{"compound": "Nb₂MoRu", "space_group": "Fm3̄m", "method": "LDA", "density of states within about 0.2 eV of the Fermi level [states/eV per atom]": 0.557, "shear modulus (Hill average) [GPa]": 110.8, "Young's modulus (Hill average) [GPa]": 290.9, "elastic constant C11 [GPa]": 468.5, "elastic constant C12 [GPa]": 154.1, "elastic constant C44 [GPa]": 87.41}